Computed values

Within r2SCAN meta-GGA, a Zn atom (bonded to 4 O; 3.76 Å from the defect) at an O vacancy holding one H (charge -1; as H on metal; the missing O was bonded to 3 Ga; nearest metals Ga at 1.7 Å, Ga at 2.0 Å, Ga at 2.2 Å, Ga at 3.0 Å and Zn at 3.3 Å) in amorphous InGaZnO4 (cooled at 3 K/ps) (remark: not checked against measurements; a learned potential made the glass; metals trap two of the electrons, and in HSE06 such forms are almost never as stable as charge +1; without the cell's charged background, about 0.2 eV higher per unit of positive charge; with the core hole its sign may differ) is found to have an initial-state zinc 1s core-electron binding energy minus its mean value in the film without defects of -0.18 eV and an initial-state chemical shift of the Zn 1s XPS binding energy from the same atom's defect-free value of 0.00 eV.

Within r2SCAN meta-GGA, interstitial P in CoSi2 in Fm-3m (P takes a site of Co and pushes that atom out, under 1 bar each of PH3 and H2, if no compound forms) (remark: not checked against measurements) is found to have a log₁₀ ceq (dissolved P atoms per host atom, T = 100 °C) of -14.0, a log₁₀ ceq (dissolved P atoms per host atom, T = 400 °C) of -7.3 and a log₁₀ ceq (dissolved P atoms per host atom, T = 800 °C) of -4.0.

Within r2SCAN+rVV10, tetragonal SrTiO3(001) with SrO termination, initially bare, after exchange of 0.8 O/nm², each for 2 F (1.21 nm² cell) is found to have a back-bond scission count per cell of 0.

Within PBEsol at r2SCAN's lattice, a S–vacancy defect pair (S_As–V_As) in CuAu-type In0.5Ga0.5As (In and Ga in alternate (001) planes (the real alloy is mostly random), charge 0, C1 symmetry) is found to have an average distance between the defect S and its 2 neighbouring Ga atoms in a supercell of 64 lattice sites sampled at a single k-point of 2.428 Å.

amorphous Y2Si2O7 with one added Ru atom (charge +2, mean over cells) was studied in r2SCAN meta-GGA (remark: not checked against measurements; a learned potential made the glass; a lower path may be missing), where its migration energy barrier to a distance of 10 Å, referenced to the lowest site equals 2.89 eV.

Within r2SCAN ΔSCF, an O atom (neighbours Ga at 1.88 Å (which has 4 O), Ga at 1.98 Å (4 O), Zn at 2.10 Å (4 O), In at 2.18 Å (5 O); 2.41 Å from the defect) at an O vacancy holding one H (charge +1; as H on metal; the missing O was bonded to 2 In, 1 Ga and 1 Zn; nearest metals Ga at 1.6 Å, Zn at 2.1 Å, In at 2.4 Å, In at 2.5 Å and Ga at 3.2 Å) in amorphous 4:1:1 indium-gallium-zinc oxide (remark: not checked against measurements; a learned potential made the glass; without the cell's charged background, about 0.2 eV higher per unit of positive charge) is found to have an O 1s binding energy relative to the average for oxygen in the defect-free film of 1.20 eV.

the step Al(acac)Cl_ads → Al(acac)_ads + Cl_ads on the Al/Ru-terminated RuAl(110) slab (acac: acetylacetonate) was studied in r2SCAN+rVV10//rev-vdW-DF2 (remark: this method puts whole depositions too far uphill; the slab's lower magnetic state isn't used), where its reaction energy E_rxn, non-interacting separate adsorbates equals 0.64 eV.

Within HSE06 on r2SCAN geometries, BeSe in No. 216 (in shear on (111) along [-1-12], other stresses relaxed) (remark: the same calculation in r2SCAN missed its lab check) is found to have an estimated ideal shear strength (ISS) at the peak strain from r2SCAN of 14.6 GPa.

the gas-phase dissociative ionization e⁻ + LaH(iPr)2 → LaH(iPr)⁺ + iPr + 2 e⁻ was studied in PBE0-D3(BJ)//ωB97X-D3(BJ) (remark: not checked against measurements), where its thermochemical onset at 0 K equals 7.35 eV.

Within r2SCAN meta-GGA, a F–Y defect pair (F_O–Y_Zr) in ordered Hf0.5Zr0.5O2 in No. 7 (polar orthorhombic phase, Hf and Zr in alternate (001) planes, charge 0, on the O site with 2 Zr at 2.04 to 2.16 Å and 1 Hf at 2.13 Å) is found to have a net Bader charge of one oxygen atom located 2.3 Å from the centre of the defect of -1.33 e, a net Bader charge of one oxygen atom located 2.4 Å from the centre of the defect of -1.35 e, a net Bader charge of one oxygen atom located 2.5 Å from the centre of the defect of -1.33 e, a net Bader charge of one oxygen atom located 2.7 Å from the centre of the defect of -1.34 e, a net Bader charge of one oxygen atom located 2.8 Å from the centre of the defect of -1.35 e and a net Bader charge of one oxygen atom located 2.9 Å from the centre of the defect of -1.36 e.

Cl diffusion in the fcc Ag matrix, away from grain boundaries was studied in DFT (PBEsol) (remark: the same calculation in r2SCAN missed its lab check), where its substitutional chlorine energy relative to the most stable chlorine state there equals 0.00 eV, its substitutional chlorine–silver vacancy pair energy relative to the most stable chlorine state there equals 0.57 eV and its energy of the Cl interstitial/interstitialcy relative to the lowest-energy Cl configuration there equals 2.28 eV.

A surface Cu atom (bonded to 9 Cu, and to Cl and W of the adsorbate; 0.1 Å above the adsorbate-free surface's top heavy atom; one of 3 alike) beside the adsorbed product of the step WCl5 → WCl4* + Cl* on clean Cu(111) surface (coverage 1.14 per nm²) was studied in r2SCAN ΔSCF on r2SCAN+rVV10 geometries (remark: its lab check passed, but had no case like this; may be in another magnetic state; the product may have lower forms), where its EB(Cu 2p3/2) (EF = 0, calibrated to one experimental line) equals 932.26 eV, its copper 2p3/2 core-electron binding energy shift (ΔCEBE) from the same level in the substrate equals -0.55 eV, its initial-state term of ΔEB(Cu 2p3/2) relative to the substrate line equals -0.26 eV and its core-hole screening contribution to the Cu 2p3/2 BE shift relative to the substrate signal equals -0.29 eV.

H2 adsorbed on Si-terminated Mo3Si(110) precovered with 8.9 Si per nm² (1.35 nm² cell) was studied in optB88-vdW//rev-vdW-DF2 (remark: the same calculation in rev-vdW-DF2 missed its lab check on clean surfaces; it binds differently on the clean surface), where its change in adsorption energy relative to the clean surface (positive = weaker binding) equals 0.23 eV.

Within transition-state theory with Eckart tunneling on PBE0-D3(BJ)//ωB97X-D3(BJ), the gas-phase insertion Si(CH3)4 + SiF2 → CH3Si(CH3)2SiF2CH3 (remark: the same calculation in ωB97M-V missed its lab check on rates; may be far slower at low pressure) is found to have a base-10 logarithm of the limiting high-pressure rate constant k∞ in cm³ molecule⁻¹ s⁻¹ at 100 °C of -31.0, a base-10 logarithm of the limiting high-pressure rate constant k∞ in cm³ molecule⁻¹ s⁻¹ at 200 °C of -27.5, a base-10 logarithm of the limiting high-pressure rate constant k∞ in cm³ molecule⁻¹ s⁻¹ at 300 °C of -25.2 and a base-10 logarithm of the limiting high-pressure rate constant k∞ in cm³ molecule⁻¹ s⁻¹ at 400 °C of -23.6.

Within RPBE, Nb at the Mo(110)/TaN(0001) coincidence interface with N-terminated WC-type TaN (one solute atom per 1.05 nm², matched at 15:14 surface cells, rotated by 0.4°, TaN strained by 1.4% and -0.7%) (remark: the same calculation in r2SCAN missed its lab check; an idealized interface, with no sites tried inside the TaN; the fracture surfaces are metastable) is found to have a Rice-Wang ΔW_sep per solute, solute retained on the cleaved Mo surface (< 0 embrittling) of 0.42 eV.

perovskite SrZrO3 with 2 La for Sr and 1 Sr vacancy in 8 formula units (lowest arrangement found, stress-free, space group Pm, pseudocubic axes a ≤ b ≤ c, single domain at 0 K and fixed strain) was studied in r2SCAN+rVV10 with PBEsol's Born charges and ε∞ (remark: this method missed its lab check; the cell is polar, so this may be a frozen ferroelectric's response), where its mean static relative permittivity equals 32.6, its static k-value in the a direction equals 35.5, its b-axis static dielectric constant equals 33.6 and its static permittivity parallel to the c axis equals 28.7.

amorphous Ta4N5 with one added P atom (relaxed from the largest voids, mean over sites) was studied in r2SCAN meta-GGA (remark: not checked against measurements; a learned potential made the glass; an estimate, as the glass settled further at some sites), where its formation energy in the P-rich limit (bulk P reference) equals -0.12 eV.

Within RPBE, aluminum at the coherent Ir(111)//Ru(0001) interphase boundary (one solute atom per 0.77 nm², matched at 1:1 surface cells, rotated by 0°, Ru strained by 0.5% and 0.5%) (remark: the same calculation in r2SCAN missed its lab check; an idealized interface, with no sites tried inside the Ru; the conductor would break within itself first) is found to have a Rice-Wang ΔW_sep per solute, solute retained on the cleaved Ir surface (< 0 embrittling) of -0.34 eV.

An O atom (bonded to 2 In and 2 Zn; 2.61 Å from the defect) at an O vacancy holding one H (charge -1; as H on metal; the missing O was bonded to 1 In and 3 Zn; nearest metals Zn at 1.3 Å, In at 2.0 Å, Zn at 2.1 Å, Zn at 2.3 Å and Zn at 3.1 Å) in amorphous oxide of In and Zn in the atomic ratio 1:3 was studied in HSE06 on r2SCAN geometries (remark: such values missed their lab check; a learned potential made the glass; it may ionize in a larger cell; metals trap two of the electrons, and in HSE06 such forms are almost never as stable as charge +1), where its electric quadrupole coupling constant C_Q of the O-17 nucleus equals -2.63 MHz.

The reaction Hf-O + CH3OH → Hf-OCH3 + H-O of one molecule with one Hf-O bond in HfSiO4 in non-crystalline form (at one 1.98 Å bond picked for a low transition state, with the attacked Hf bonded to 6 O, and the leaving O to 1 Si and 1 Hf at an angle of 142° to the bond, with the molecule beside it, before it reacts) was studied in r2SCAN+rVV10 (remark: a learned potential made the glass; other bonds change too), where its Hf–O distance (attacked atom to leaving atom) equals 2.03 Å, its separation between the Hf under attack and the incoming molecule's O equals 2.30 Å, its distance between the attacking molecule's oxygen and the transferring hydrogen equals 0.99 Å and its leaving O–transferred H separation equals 2.28 Å.

Vacancy-mediated migration of Y in Ti3SiC2 in No. 194 (on Si's site, paired with a vacancy of Si) was studied in PBEsol on r2SCAN geometries (remark: not checked against measurements; activation energies built on it missed their lab check), where its migration barrier within the (001) plane equals 0.93 eV and its energy of the highest solute–vacancy exchange transition state above the lowest-energy solute–vacancy pair equals 0.93 eV.

an O vacancy with added F near the interface of amorphous HfO2 on amorphous Al2O3 (0.9 Å into the amorphous HfO2 from interface 1) was studied in HSE06 hybrid DFT (remark: one site in one model; not checked against measurements), where its EB, positive when bound, relative to interstitial F 5.2 Å deep in amorphous HfO2, EF = E_CBM of amorphous HfO2 equals -2.16 eV.

Within r2SCAN+rVV10, one Y atom on free-standing monolayer 1H-MoTe2 with one Te vacancy in the upper face (remark: this method missed its lab check; the highest hop lies on one face, not in the crossing) is found to have a penetration transition-state energy vs. free atom of -2.05 eV, an E_f of the penetration transition state (μ_Y = bulk Y) of 2.28 eV and a transition-state energy of through-layer migration, adatom on the pristine layer as reference of -0.03 eV.

Within PBEsol ΔSCF on r2SCAN+rVV10 geometries, a Ta atom (in C12H29N3Ta; bonded to 3 N, and to N of the surface) of the adsorbed product of the step Ta(NtBu)(NEt2)3 → Ta(NtBu)(NEt2)2* + NEt2* on clean (100)-oriented TiN surface (coverage 0.86 per nm²) (remark: not checked against measurements; the product may have lower forms; less sure for a transition metal in a compound) is found to have a core-level Ta 4f7/2 binding-energy shift (relative to Ta bonded to 4 N in gaseous Ta(NtBu)(NEt2)3, after adding the adsorbate-free surface's work function) of -1.78 eV.